## OH-terminated a-InGaZnO4, reconstructed, then dosed with HCl at 6.9 nm⁻², recoil ejection of ZnCl2 from the surface, one run with ZnCl2 recoiling as a unit at an initial 2.843 eV along the outward normal, bound to the surface by 2 Zn–Cl bonds, its Zn starting 2.13 Å below the uppermost atom, 1.16 nm² supercell at 0 K
r2SCAN molecular dynamics results
remark: may be off, as the trajectory didn't conserve energy well; a learned potential made the glass
displacement of the most displaced slab atom as the departing ZnCl2 clears the surface: 1.20 Å

## bare monoclinic HfO2(-111), band of the antisymmetric Hf-O stretch of O bonded to three Hf (mixed with the skeletal bend at Hf bonded to seven O; one mode per cell) at the reacting site before the step HfCl3* → HfCl2* + Cl* (earlier: HfCl4 dissociates at its bond to Cl), 1.3 nm² cell
PBEsol results
remark: not checked against measurements; rough, from few k-points
IIR per cell (in-plane, x + y): 700 km/mol

## tetragonal GeO2, chromium atom occupying a germanium lattice site (Cr_Ge), charge 0, spin 1, about D2h symmetry, nucleus: Cr with 6 O at 1.89 to 1.90 Å, part of the defect and with the most spin
r2SCAN on HSE06 geometries results
remark: not checked against measurements
CQ(⁵³Cr): 36.3 MHz

## F solute at the Σ9 (114)[1-10] STGB in fcc Ir, GB solute coverage = 0.8 atoms nm⁻²
PBEsol results
remark: the same calculation in r2SCAN missed its lab check; a lower structure may exist
minimum segregation energy over all sites, relative to the most stable bulk Ir site (negative if bound): -1.57 eV

## H interstitial near where HfO2 meets the (0001) face of GaN, 1.0 Å into amorphous HfO2 from interface 1, Ga face (0001) of GaN against HfO2, bonded to 1 O at charge +1 and to 2 Hf at charge -1
TASK results
remark: one site in one model; shallow levels aren't counted
equilibrium trap charge state with the Fermi level at Ev of GaN: 1 e
q (EF at GaN CBM): -1 e

## Ag_Zr in a-Zr41Si11N48, sample mean, one value per site
PBEsol on r2SCAN geometries results
remark: not checked against measurements; a learned potential made the glass
E_sub (vs. bulk Ag and bulk Zr): 4.04 eV

## cyclic C(CH3)N(CH3)SiN(CH3) adsorbed on the Ni(111) surface
r2SCAN+rVV10//rev-vdW-DF2 results
remark: the same calculation in rev-vdW-DF2 missed its lab check
E_f (vs. CH4(g), NH3(g), SiH4(g), H2(g)): 3.02 eV

## a Ge vacancy near the interface of SiO2 on Si0.5Ge0.5(001) strained to Si, 6.2 Å into the Si0.5Ge0.5 from interface 2, at a site bonded to 2 Ge + 2 Si
HSE06 results
remark: one site in one model; not converged with the cell's size; this method missed its lab check; includes rebonding
vertical charge transition level above the Si0.5Ge0.5 VBM (charge -1 → -2): 0.77 eV
reorganization energy in the final charge state, q = -1 → -2: 0.34 eV
vertical charge transition level above the Si0.5Ge0.5 VBM (charge -2 → -1): 0.16 eV
reorganization energy in the final charge state, q = -2 → -1: 0.27 eV
configuration coordinate displacement ΔQ for the -1/-2 transition: 9.4 amu^½ Å